Simulation summary

Cs2TaBr6 [P-3m1, No. 164] | DFT-r2SCAN | formation energy: -1.64 eV per atom
MnGe4Se5 [I4], (100) surface, 8.7 Å film | DFT-r2SCAN (remark: doubtful: it includes the strain energy of another functional's geometry) | surface energy: 0.26 J/m²
Zr2InN [P63/mmc, No. 194], W_{Zr}, x_W = 6.25% | TASK | density of states within about 0.4 eV of the Fermi level: 0.377 states/eV per atom
Ti4Ru3Cu [Pmmm, No. 47], Hf_{Ti} (next to 4 Cu and 4 Ru), sublattice concentration 1/16 | PET-MAD-S 1.6 (machine-learned potential) | substitution energy: 0.02 eV
InSiS3 [P-31m, No. 162], Sb_{Si}, sublattice concentration 1/6 | PET-OMat-S+D3(BJ) (machine-learned potential) | substitution energy: 2.05 eV
VHfTaC3 (110) [I4mm, No. 107], 4.4-Å-thick slab | SOGGA | density of states within about 0.2 eV of the Fermi level: 0.470 states/eV per atom
Hf2Nb3C2N3 (100) [C2/m, No. 12], 13.8-Å-thick slab | DFT-r2SCAN | surface energy: 3.70 J/m²
Cs2WClBr5 [I4mm, No. 107], K_{Cs}, sublattice concentration 1/8 | r²SCAN+SOC | density of states within about 0.4 eV of the Fermi level: 0.672 states/eV per atom
SrPtGe3 (100) [I4mm, No. 107], 9.0-Å-thick slab | DFT-r2SCAN | work function: 4.04 eV
HfTi3Cr3N7 [I4mm, No. 107], O_{N} (site 6 of 7), x_O = 7.14% | DFT-r2SCAN (remark: not the ground state) | density of states within about 0.4 eV of the Fermi level: 0.358 states/eV per atom | spin polarisation near the Fermi level: 11.78 % | net spin moment of the cell: 16.92 μB | largest spin moment on one atom: 2.749 μB
Ag2ZnSnS3Te [P1], Bi substituting for Te, 1 in 5 | DFT (LDA) (remark: doubtful: it includes the strain energy of another functional's geometry) | substitution energy: 0.94 eV
In4GaP4Sb [Cm, No. 8], Se_{P} (site 2 of 4), sublattice concentration 1/12 | DFT-PBEsol | calculated gap between filled and empty levels: 0.000 eV
V3Cr [P4/mmm], (110) surface, 8.2 Å film | SG4 | work function: 4.71 eV
ScCoC2 [P4/nmm, No. 129] | DFT (LDA) (remark: doubtful: it includes the strain energy of another functional's geometry) | formation energy: -0.47 eV per atom
In2Al3P4Sb (11-20) [R3m, No. 160], 6.1-Å-thick slab | sX-LDA | electron affinity: 4.93 eV
Y8GaP3Se4 [R-3m, No. 166], Cl_{Se} (site 2 of 2), sublattice concentration 1/8 | SOGGA | density of states within about 0.4 eV of the Fermi level: 0.340 states/eV per atom
Nb2VMo (110) [F-43m, No. 216], 4.5-Å-thick slab | HSEsol | density of states within about 0.2 eV of the Fermi level: 1.083 states/eV per atom
SrLa5Ag6, (010) thin film, slab thickness ca. 8 Å, Miller indices {110} in the underlying cubic lattice, Au substitution at the outermost Ag positions | DFT (LDA) | density of states within about 0.2 eV of the Fermi level: 1.030 states/eV per atom
Ag2PbBr4 (110) [C2/m, No. 12], 12.7-Å-thick slab | DFT-r2SCAN | ionization energy: 6.40 eV
Ti4Ta4C7N [I-42m, No. 121], middle dopant–dopant configuration | DFT-HSE06 | density of states within about 0.4 eV of the Fermi level: 0.241 states/eV per atom
ZrAuGa [F-43m, No. 216] | r²SCAN+SOC | hole mass (harmonic mean over directions): 0.545 m_e
In3Ga4As7 [R3] | DFT-HSE06 | calculated widest gap near the Fermi level: 0.841 eV | calculated gap between filled and empty levels: 0.841 eV
BaSr3Zn3F14 [P31m] | DFT-r2SCAN | volume: 13.9 Å³ per atom
L21 TiCo2Al, Mn_{Ti}, sublattice concentration 1/8 | DFT (LDA) | density of states within about 0.4 eV of the Fermi level: 0.679 states/eV per atom | spin polarisation near the Fermi level: 22.02 % | net spin moment of the cell: 9.605 μB | largest spin moment on one atom: 2.794 μB
K2NiF4-type strontium orthotitanate, Ru_{Ti}, sublattice concentration 1/5 | DFT-r2SCAN | lattice constant a: 3.908 Å | lattice constant c: 12.56 Å | mean distance from the doped site to its 6 nearest neighbours: 1.982 Å | change in volume per atom: 0.327 %
La2NSeF [C2/m], (110) surface, 15.1 Å film | DFT (LDA) | calculated band gap: 1.99 eV
HfZrCTe [P-3m1], neutral Te-on-Hf antisite, 32-atom cell | HSE12 | density of states within about 0.4 eV of the Fermi level: 0.213 states/eV per atom
Mo5RuAgAl [Pmm2, No. 25], Si_{Al}, sublattice concentration 1/4 | DFT-HSE06 | substitution energy: -0.20 eV
SnGe2SiTe4S4 [P2, No. 3] | PBEsol+D3(BJ) | calculated band gap: 0.37 eV
Zr8Zn4InGa3 [Immm, No. 71] | MACE-MPA-0 (machine-learned potential) | volume: 19.1 Å³ per atom
CdAs4 [P21/c] | MACE-MPA-0 (machine-learned potential) | volume: 24.9 Å³ per atom
SrCaRhGa (11-20) [R3m, No. 160], 6.4-Å-thick slab | PET-OMAD-S (machine-learned potential) | surface energy: 0.73 J/m²